DFT results

| Compound | Symmetry | Case | Theory | Result |
|---|---|---|---|---|
| PbBi6Te10 | R-3m | - | hybrid DFT (HSE06) | theoretical direct band gap 0.84 eV |
| sodium tetratungstate | P1̄ | - | r2SCAN+rVV10 | theoretical direct band gap 2.90 eV |
| CuMg₂AlSe₄ | I4̄ | - | r2SCANh | theoretical direct band gap 2.69 eV; D_calc 3.97 g/cm^3; formation energy ΔEcp relative to the most competing phases 14 meV atom⁻¹ |
| LuTaO4 | P21 | - | DFT (r2SCAN) | theoretical direct band gap 3.78 eV |
| PtTeCl | P21/c | - | hybrid DFT (HSE06) | theoretical direct band gap 1.69 eV |
| LiSiB | Pnma | non-spin-polarized | DFT (r2SCAN) | theoretical direct band gap 1.11 eV |
| Rb₂SnTe₅ | I4/mcm | - | hybrid DFT (HSE06) | theoretical direct band gap 1.20 eV |
| RbLiSi₂O₅ | P2₁/c | - | DFT (r2SCAN) | theoretical direct band gap 5.59 eV |
| PbHgF₄ | P4/mmm | - | hybrid DFT (HSE06) | theoretical direct band gap 4.04 eV |
| BaBeZnAs₂ | P4/nmm | - | hybrid DFT (HSE06) | theoretical direct band gap 0.65 eV |
| dirubidium oxide | R3̄m | - | rev-vdW-DF2 | theoretical direct band gap 0.96 eV |
| MoKrCl₃ | P6₃/mmc | - | hybrid DFT (HSE06) | theoretical direct band gap 3.07 eV; D_calc 2.33 g/cm^3 |
| Sc₅N₃S₃ | Cm | - | hybrid DFT (HSE06) | theoretical direct band gap 2.72 eV |
| KNaO | Fddd | - | hybrid DFT (HSE06) | theoretical direct band gap 3.14 eV; D_calc 2.40 g/cm^3; formation energy ΔEcp relative to the most competing phases 55 meV atom⁻¹ |
| K₂PdBrF₃ | Amm2 | - | r2SCAN+rVV10 | theoretical direct band gap 1.25 eV |
| ZnInGaS₄ | P3m1 | - | HSEsol | theoretical direct band gap 0.75 eV; D_calc 4.27 g/cm^3; formation energy ΔEcp relative to the most competing phases 85 meV atom⁻¹ |